First-principles data

| formula | symmetry | case | functional | result |
|---|---|---|---|---|
| Nb₂CN | P4/mmm, #123 | - | vdW-DF-cx | N(E) within ~0.4 eV of EF 0.413 states/eV per atom |
| VNbTi₂O₈ | Pmmm, #47 | -2% biaxial strain in the (100) plane | PBEsol | N(E) within ~0.4 eV of EF 0.432 states/eV per atom; DOS spin polarization near EF 63.52 %; maximum spin magnetic moment on a single atom 1.264 μ_B; energy difference ΔE with respect to the unstrained lattice 10.75 meV/atom; mean in-plane stress (negative in compression) -7.704 GPa |
| Si (silicon) | C2/m, #12 | at 10 GPa | LDA | N(E) within ~0.4 eV of EF 0.359 states/eV per atom |
| W₂CsN₆ | Fd3̄m, #227 | - | PBEsol | N(E) within ~0.4 eV of EF 0.990 states/eV per atom |
| FeNbAs2Cl2 | P-6m2 | spins ferromagnetic | PBE | N(E) within ~0.4 eV of EF 0.539 states/eV per atom; DOS spin polarization near EF 8.44 %; maximum spin magnetic moment on a single atom 0.309 μ_B |
| TaWRe₂Te₈ | Pm, #6 | - | PBE+D3(BJ) | N(E) within ~0.4 eV of EF 0.433 states/eV per atom |
| Ru5Rh | P-3m1 | +2.4% biaxial strain in the (0001) plane | PBEsol | N(E) within ~0.4 eV of EF 0.969 states/eV per atom |
| Pt₂SeTe₃ | P1, #1 | - | PBEsol | N(E) within ~0.4 eV of EF 0.346 states/eV per atom |